When an O vacancy next to 2 N incorporated in place of 2 O near the interface of an amorphous SiO2 film on amorphous InGaZnO4 in model 2 (0.4 Å into the amorphous SiO2 from interface 1) is calculated with r²SCAN (remark: one site in one model; one charge is only metastable; includes a wider rearrangement of the stack; its depth differs with its charge; the same calculation in HSE06 missed its lab check), the thermodynamic charge-state transition energy (0/-2) measured from the valence band top of amorphous InGaZnO4 is 2.87 eV.